isolated TiO₂(101) slab of 6 cation layers cleaved from bulk anatase (I41/amd), 2×1 cell, bare faces, 2 lutetium in place of titanium and 1 oxygen vacancy per 39 Å² cell, dopants in the first cation layer from the surface | PBEsol on r2SCAN+rVV10 geometries (remark: the same calculation in r2SCAN+rVV10 missed its lab check) | Lu segregation energy relative to the film center, negative when favorable: -0.038 eV per Lu